HISS gives Mg on Si's site next to Si on C's site in 4H-SiC (P63mc) (on the hexagonal site of Si and the quasi-cubic site of C, net spin 2 μB at charge +2 and 1 μB at charge +1, in a metastable form at charge +2) (remark: it has rearranged away from the named sites; one charge is never the lowest (negative U); such values missed their lab check) a relaxation energy (charge +2, from the geometry of charge +1) of 0.71 eV, a Huang Rhys factor (charge +2, from the geometry of charge +1) of 20, an effective phonon energy (charge +2, along the +2/+1 configuration coordinate) of 32 meV, a relaxation energy (charge +1, from the geometry of charge +2) of 0.86 eV, a Huang Rhys factor (charge +1, from the geometry of charge +2) of 22 and an effective phonon energy (charge +1, along the +2/+1 configuration coordinate) of 35 meV.
DD-r²SCAN predicts that a complex of a B-on-Al substitution and a N vacancy defect in 2H-aluminum nitride (N↑ − N↓ equivalent to 0 μB at q = +3 and 1 μB at q = +2) (remark: such values missed their lab check) has a relaxation energy (charge +3, from the geometry of charge +2) of 1.36 eV, a Huang Rhys factor (charge +3, from the geometry of charge +2) of 36, an effective phonon energy (charge +3, along the +3/+2 configuration coordinate) of 34 meV, a relaxation energy (charge +2, from the geometry of charge +3) of 1.36 eV, a Huang Rhys factor (charge +2, from the geometry of charge +3) of 34 and an effective phonon energy (charge +2, along the +3/+2 configuration coordinate) of 36 meV.
DD-r²SCAN predicts that a Ga vacancy defect in zinc-blende gallium antimonide (N↑ − N↓ equivalent to 2 μB at q = -1 and 1 μB at q = -2) (remark: the spin is unsure; depends on the cell's size; such values missed their lab check) has a relaxation energy (charge -1, from the geometry of charge -2) of 0.05 eV, a Huang Rhys factor (charge -1, from the geometry of charge -2) of 5.1, an effective phonon energy (charge -1, along the -1/-2 configuration coordinate) of 9 meV, a relaxation energy (charge -2, from the geometry of charge -1) of 0.07 eV, a Huang Rhys factor (charge -2, from the geometry of charge -1) of 6.2 and an effective phonon energy (charge -2, along the -1/-2 configuration coordinate) of 10 meV.
DFT-r2SCAN predicts that a complex of an As-on-N substitution and a N vacancy defect in wurtzite gallium nitride (P63mc) (N↑ − N↓ equivalent to 1 μB at q = +2 and 0 μB at q = +1) (remark: one charge is never the lowest (negative U); one charge would lose its carrier to a band; from an extrapolated curve; such values missed their lab check) has a relaxation energy (charge +2, from the geometry of charge +1) of 0.48 eV and a Huang Rhys factor (charge +2, from the geometry of charge +1) of 19.
HISS predicts that W on Hf's site in HfO2 (Pca21) (net spin 2 μB at charge 0 and 3 μB at charge -1) (remark: a lower electronic state was found; such values missed their lab check) has a relaxation energy (charge 0, from the geometry of charge -1) of 1.50 eV, a Huang Rhys factor (charge 0, from the geometry of charge -1) of 45, an effective phonon energy (charge 0, along the 0/-1 configuration coordinate) of 29 meV, a relaxation energy (charge -1, from the geometry of charge 0) of 1.51 eV, a Huang Rhys factor (charge -1, from the geometry of charge 0) of 54 and an effective phonon energy (charge -1, along the 0/-1 configuration coordinate) of 24 meV.
DD-r²SCAN predicts that Li on Al's site in α-Al2O3 (R-3c) (net spin 0 μB at charge 0 and 1 μB at charge -1) (remark: a lower electronic state was found; such values missed their lab check) has a relaxation energy (charge 0, from the geometry of charge -1) of 2.82 eV and a relaxation energy (charge -1, from the geometry of charge 0) of 5.84 eV.
DD-r²SCAN gives a Fe-on-La substitution in hexagonal lanthanum oxide (P-3m1) (total magnetic moment 6 μB for q = +3 and 7 μB for q = +2, metastable configuration at q = +3) (remark: the same atoms are lower as another defect; may be a broken-symmetry spin state; such values missed their lab check) a relaxation energy (charge +3, from the geometry of charge +2) of 1.02 eV, a Huang Rhys factor (charge +3, from the geometry of charge +2) of 35, an effective phonon energy (charge +3, along the +3/+2 configuration coordinate) of 23 meV, a relaxation energy (charge +2, from the geometry of charge +3) of 1.14 eV, a Huang Rhys factor (charge +2, from the geometry of charge +3) of 38 and an effective phonon energy (charge +2, along the +3/+2 configuration coordinate) of 25 meV.
DD-r²SCAN predicts that a complex of a F-on-O substitution and an O vacancy defect in α-quartz silica (P3221) (N↑ − N↓ equivalent to 0 μB at q = +1 and 1 μB at q = 0) (remark: such values missed their lab check) has a relaxation energy (charge +1, from the geometry of charge 0) of 2.23 eV and a relaxation energy (charge 0, from the geometry of charge +1) of 2.60 eV.
DFT-HSE06 gives a complex of an Y-on-Zr substitution and the H interstitial in HZO (Pc) (N↑ − N↓ equivalent to 0 μB at q = 0 and 1 μB at q = -1) (remark: one charge is never the lowest (negative U); such values missed their lab check) a relaxation energy (charge 0, from the geometry of charge -1) of 1.21 eV, a Huang Rhys factor (charge 0, from the geometry of charge -1) of 23, an effective phonon energy (charge 0, along the 0/-1 configuration coordinate) of 46 meV and an effective phonon energy (charge -1, along the 0/-1 configuration coordinate) of 43 meV.
HISS predicts that a complex of a Mg-on-Ga substitution and a Ga vacancy defect in monoclinic gallium oxide (first Ga site 4-coordinate by O, mean 1.84 Å, second Ga site 4-coordinate by O, mean 1.84 Å, spin-only moments 1 μB (charge +1) and 2 μB (charge 0), charge 0 in a higher-lying local minimum) (remark: the same atoms are lower as another defect; one charge is never the lowest (negative U); the pair isn't bound at some charges; such values missed their lab check) has a relaxation energy (charge +1, from the geometry of charge 0) of 2.58 eV.
DFT-r2SCAN gives a complex of Pt on a lattice site and the C interstitial in diamond cubic silicon (Fd-3m) (total magnetic moment 0 μB for q = 0 and 1 μB for q = -1, metastable configuration at q = -1) (remark: the same atoms are lower as another defect; the spin is unsure; such values missed their lab check) a relaxation energy (charge 0, from the geometry of charge -1) of 0.05 eV, a Huang Rhys factor (charge 0, from the geometry of charge -1) of 2.2, an effective phonon energy (charge 0, along the 0/-1 configuration coordinate) of 21 meV, a relaxation energy (charge -1, from the geometry of charge 0) of 0.05 eV, a Huang Rhys factor (charge -1, from the geometry of charge 0) of 2.2 and an effective phonon energy (charge -1, along the 0/-1 configuration coordinate) of 22 meV.
DFT-r2SCAN predicts that a complex of a Se-on-As substitution and an As vacancy defect in cubic gallium arsenide (total magnetic moment 1 μB for q = -1 and 0 μB for q = -2, metastable configuration at q = -1) (remark: one charge is never the lowest (negative U); the same atoms are lower as another defect; it has rearranged away from the named sites; such values missed their lab check) has a relaxation energy (charge -1, from the geometry of charge -2) of 0.08 eV, a Huang Rhys factor (charge -1, from the geometry of charge -2) of 4.9, an effective phonon energy (charge -1, along the -1/-2 configuration coordinate) of 14 meV, a relaxation energy (charge -2, from the geometry of charge -1) of 0.10 eV, a Huang Rhys factor (charge -2, from the geometry of charge -1) of 5.6 and an effective phonon energy (charge -2, along the -1/-2 configuration coordinate) of 17 meV.
DD-r²SCAN gives Sn on Zr's site in monoclinic ZrO2 (P21/c) (net spin 1 μB at charge -1 and 0 μB at charge -2) (remark: one charge is never the lowest (negative U); such values missed their lab check) a relaxation energy (charge -1, from the geometry of charge -2) of 1.19 eV, a Huang Rhys factor (charge -1, from the geometry of charge -2) of 25, an effective phonon energy (charge -1, along the -1/-2 configuration coordinate) of 43 meV, a relaxation energy (charge -2, from the geometry of charge -1) of 1.07 eV, a Huang Rhys factor (charge -2, from the geometry of charge -1) of 23 and an effective phonon energy (charge -2, along the -1/-2 configuration coordinate) of 41 meV.
HISS gives a complex of C on a lattice site and N on a lattice site in diamond-cubic germanium (total magnetic moment 0 μB for q = -1 and 1 μB for q = -2, metastable configuration at q = -1) (remark: it has rearranged away from the named sites; one charge is never the lowest (negative U); such values missed their lab check) a relaxation energy (charge -1, from the geometry of charge -2) of 0.11 eV, a Huang Rhys factor (charge -1, from the geometry of charge -2) of 11, an effective phonon energy (charge -1, along the -1/-2 configuration coordinate) of 10 meV, a relaxation energy (charge -2, from the geometry of charge -1) of 0.13 eV, a Huang Rhys factor (charge -2, from the geometry of charge -1) of 12 and an effective phonon energy (charge -2, along the -1/-2 configuration coordinate) of 11 meV.
HISS gives S on a lattice site in diamond (carbon) (N↑ − N↓ equivalent to 0 μB at q = 0 and 1 μB at q = -1) (remark: such values missed their lab check) a relaxation energy (charge 0, from the geometry of charge -1) of 0.34 eV, a Huang Rhys factor (charge 0, from the geometry of charge -1) of 4.4, an effective phonon energy (charge 0, along the 0/-1 configuration coordinate) of 78 meV, a relaxation energy (charge -1, from the geometry of charge 0) of 0.26 eV, a Huang Rhys factor (charge -1, from the geometry of charge 0) of 3.9 and an effective phonon energy (charge -1, along the 0/-1 configuration coordinate) of 66 meV.
r²SCAN with HSE06 band edges predicts that a Pt-on-Ge substitution in zinc-blende GeSi (F-43m) (remark: unreliable, as a larger cell changes the relaxation energy greatly) has a relaxation energy (hole capture at charge -1) of 0.13 eV.
DD-r²SCAN gives Hf on In's site next to interstitial O in InGaZnO4 (P2/m) (with its cations ordered, on the In site with 6 O neighbours at a mean 2.19 Å, net spin 1 μB at charge +2 and 0 μB at charge +1) (remark: such values missed their lab check) a relaxation energy (charge +2, from the geometry of charge +1) of 1.34 eV, a Huang Rhys factor (charge +2, from the geometry of charge +1) of 42, an effective phonon energy (charge +2, along the +2/+1 configuration coordinate) of 28 meV, a relaxation energy (charge +1, from the geometry of charge +2) of 1.61 eV, a Huang Rhys factor (charge +1, from the geometry of charge +2) of 47 and an effective phonon energy (charge +1, along the +2/+1 configuration coordinate) of 31 meV.
DFT-r2SCAN gives a Sn vacancy defect in tetragonal rutile tin dioxide (N↑ − N↓ equivalent to 2 μB at q = -2 and 1 μB at q = -3) (remark: one charge is never the lowest (negative U); such values missed their lab check) a relaxation energy (charge -2, from the geometry of charge -3) of 0.47 eV, a Huang Rhys factor (charge -2, from the geometry of charge -3) of 11, an effective phonon energy (charge -2, along the -2/-3 configuration coordinate) of 24 meV, a relaxation energy (charge -3, from the geometry of charge -2) of 0.79 eV, a Huang Rhys factor (charge -3, from the geometry of charge -2) of 20 and an effective phonon energy (charge -3, along the -2/-3 configuration coordinate) of 30 meV.